MgHfO3 in No. 148
functional: DFT (r2SCAN)
a-axis lattice constant: 5.303 angstrom
c: 14.12 angstrom

Cs15KCd8Pb8 in No. 8
functional: hybrid DFT (HSE06)
a-axis lattice constant: 18.00 angstrom
b lattice parameter: 14.23 angstrom
c: 12.15 angstrom

Si4GeSn3 in No. 25, point defect Ga_Si (site 3 of 3), 1 in 16
functional: DFT (r2SCAN)
a-axis lattice constant: 4.175 angstrom
b lattice parameter: 8.220 angstrom
c: 5.964 angstrom
⟨d⟩ from the doped site to its 4 NNs: 2.522 angstrom
relative variation of the volume per atom: 0.336 %

BaGa4Al3 in No. 123, point defect Zn_Al (8-fold site), 4.17% Zn
functional: DFT (r2SCAN)
a-axis lattice constant: 4.699 angstrom
c: 7.784 angstrom
⟨d⟩ from the doped site to its 8 NNs: 2.636 angstrom
relative variation of the volume per atom: -0.414 %

Cu3InO6 in C2/m, Au substituting for Cu (4-fold site), 1 in 9
functional: DFT (r2SCAN)
a-axis lattice constant: 6.969 angstrom
b lattice parameter: 9.733 angstrom
c: 3.134 angstrom
⟨d⟩ from the doped site to its 4 NNs: 1.942 angstrom
relative variation of the volume per atom: 2.144 %

L12 AuCu3 in No. 221, point defect Fe_Au, 1 in 8
functional: DFT (r2SCAN)
a-axis lattice constant: 3.720 angstrom
⟨d⟩ from the doped site to its 12 NNs: 2.576 angstrom
relative variation of the volume per atom: -1.099 %

Li2MgBr4 in No. 65, point defect I_Br (5-fold site), 6.25% I
functional: hybrid DFT (HSE06)
a-axis lattice constant: 7.939 angstrom
b lattice parameter: 11.06 angstrom
c: 3.889 angstrom
⟨d⟩ from the doped site to its 5 NNs: 2.884 angstrom
relative variation of the volume per atom: 2.205 %

IrPtGe in No. 216
functional: DFT (r2SCAN)
a-axis lattice constant: 5.767 angstrom

ScIrAu2 in P4/mmm
functional: DFT (r2SCAN)
a-axis lattice constant: 3.973 angstrom
c: 4.207 angstrom

GeNO2 in Pm
functional: rVV10
a-axis lattice constant: 4.976 angstrom
b lattice parameter: 3.018 angstrom
c: 8.055 angstrom

Pb4SeTe3 in No. 2, point defect Bi_Pb (next to 1 Se and 5 Te), 1 in 16
functional: DFT (r2SCAN)
a-axis lattice constant: 4.512 angstrom
b lattice parameter: 7.943 angstrom
c: 7.915 angstrom
⟨d⟩ from the doped site to its 6 NNs: 3.159 angstrom
relative variation of the volume per atom: -0.084 %

HfZrZn4 in No. 216
functional: DFT (r2SCAN)
a-axis lattice constant: 7.312 angstrom

Mg3Cu8In in No. 8
functional: DFT-PBEsol
a-axis lattice constant: 8.524 angstrom
b lattice parameter: 4.920 angstrom
c: 8.489 angstrom

Y2CoNi3As4 in No. 21, point defect Fe_Ni (5-fold site), 1 in 9
functional: DFT (r2SCAN)
remark: doubtful
a-axis lattice constant: 5.798 angstrom
b lattice parameter: 5.789 angstrom
c: 9.466 angstrom
⟨d⟩ from the doped site to its 5 NNs: 2.315 angstrom
relative variation of the volume per atom: -0.136 %

CdAt2 in No. 12, point defect Zn_Cd, 1 in 12
functional: rVV10
a-axis lattice constant: 7.635 angstrom
b lattice parameter: 4.409 angstrom
c: 7.486 angstrom
⟨d⟩ from the doped site to its 6 NNs: 3.022 angstrom
relative variation of the volume per atom: -0.675 %

Cd4HgS2Se3 in No. 1, point defect Te_S (next to 4 Cd), 1 in 6
functional: DFT (r2SCAN)
a-axis lattice constant: 4.305 angstrom
b lattice parameter: 6.079 angstrom
c: 11.38 angstrom
⟨d⟩ from the doped site to its 4 NNs: 2.797 angstrom
relative variation of the volume per atom: 2.242 %

YRuGa5 in No. 123
functional: DFT (r2SCAN)
a-axis lattice constant: 4.281 angstrom
c: 6.877 angstrom

hexagonal HfB2, point defect Pd_Hf, 1 in 8
functional: DFT (r2SCAN)
a-axis lattice constant: 3.129 angstrom
c: 3.483 angstrom
⟨d⟩ from the doped site to its 12 NNs: 2.536 angstrom
relative variation of the volume per atom: -0.139 %

rhombohedral BiFeO3 in R3c, Pd substituting for Fe, 1 in 6
functional: DFT (r2SCAN)
a-axis lattice constant: 5.594 angstrom
c: 13.91 angstrom
⟨d⟩ from the doped site to its 6 NNs: 2.092 angstrom
relative variation of the volume per atom: 0.945 %

δ-AuSn in P63/mmc, Ge substituting for Au, 1 in 16
functional: DFT (r2SCAN)
a-axis lattice constant: 4.377 angstrom
c: 5.578 angstrom
⟨d⟩ from the doped site to its 8 NNs: 2.876 angstrom
relative variation of the volume per atom: 0.463 %

Hf4GeC2P in P-6m2, Si substituting for C, 1 in 8
functional: DFT (r2SCAN)
a-axis lattice constant: 3.408 angstrom
c: 12.71 angstrom
⟨d⟩ from the doped site to its 6 NNs: 2.476 angstrom
relative variation of the volume per atom: 2.955 %

Au3Cu in No. 221, point defect Hg_Au, 4.17% Hg
functional: DFT (r2SCAN)
a-axis lattice constant: 4.021 angstrom
⟨d⟩ from the doped site to its 12 NNs: 2.870 angstrom
relative variation of the volume per atom: 0.773 %

AlB4N5 in I-4
functional: DFT (r2SCAN)
a-axis lattice constant: 5.945 angstrom
c: 3.793 angstrom

Ta3Nb5P8 in No. 38, point defect W_Nb (site 3 of 4), 1 in 10
functional: DFT (r2SCAN)
a-axis lattice constant: 3.331 angstrom
b lattice parameter: 6.652 angstrom
c: 22.78 angstrom
⟨d⟩ from the doped site to its 6 NNs: 2.505 angstrom
relative variation of the volume per atom: -0.793 %